{"formula": "bare Ru(0001)", "case": "N atom (bonded to 2 C and Si, and to Ru of the surface) of intact adsorbed trimethyl(pyrrolidino)silane, coverage 0.99 per nm²", "xc": "r2SCAN+rVV10", "distance from N to its nearest bonded C neighbour [Å]": 1.50, "longest N-C bond distance [Å]": 1.51, "bonded N–Si distance [Å]": 1.81, "N–Ru(surf) bond length [Å]": 2.41, "z coordinate relative to the highest non-hydrogen atom of the slab without adsorbate [Å]": 2.5}
{"formula": "bare monoclinic HfO2(-111)", "case": "N atom (in C9H24HfN3; bonded to 2 C and Hf, and to Hf of the surface; one of 2 alike) of the adsorbed product of the step Hf(NEtMe)4 → Hf(NEtMe)3* + NEtMe*, coverage 0.76 per nm²", "xc": "r2SCAN+rVV10", "remark": "the product may have lower forms", "distance from N to its nearest bonded C neighbour [Å]": 1.47, "longest N-C bond distance [Å]": 1.48, "bonded N–Hf distance [Å]": 2.19, "N–Hf(surf) bond length [Å]": 2.35, "z coordinate relative to the highest non-hydrogen atom of the slab without adsorbate [Å]": 1.3}
{"formula": "OH-terminated α-cristobalite SiO2(101) bearing 4.9 single Si–OH groups per square nanometer", "case": "N atom (in C6H20HfN3O3Zr; bonded to 2 C and Zr; one of 3 alike) of the adsorbed product of the step Hf-O-H* + Zr(NMe2)4 → Hf-O-Zr(NMe2)3* + HNMe2 (earlier: HfCl4 binds at O-H and loses Cl as HCl, then H2O replaces the grafted group's Cl with OH, releasing HCl (three times)), areal coverage of 0.61 per square nanometer", "xc": "r2SCAN+rVV10", "remark": "the product may have lower forms", "distance from N to its nearest bonded C neighbour [Å]": 1.44, "longest N-C bond distance [Å]": 1.45, "bonded N–Zr distance [Å]": 2.04, "z coordinate relative to the highest non-hydrogen atom of the slab without adsorbate [Å]": 2.3}
{"formula": "hydroxylated monoclinic ZrO2(-111), with 4.5 bridging OH per nm²", "case": "N atom (in C6H18N3O3Zr; bonded to 2 C and Zr, and to Zr of the surface; one of 2 alike) of the adsorbed product of the step O-Zr(NMe2)3* + O3 → O-Zr(NMe2)2(NMeCH2-OOOH)* (earlier: Zr(NMe2)4 binds at O-H and loses NMe2 as HNMe2), coverage 0.75 per nm²", "xc": "r2SCAN+rVV10", "remark": "the product may have lower forms", "distance from N to its nearest bonded C neighbour [Å]": 1.47, "longest N-C bond distance [Å]": 1.48, "bonded N–Zr distance [Å]": 2.20, "N–Zr(surf) bond length [Å]": 2.45, "z coordinate relative to the highest non-hydrogen atom of the slab without adsorbate [Å]": 1.1}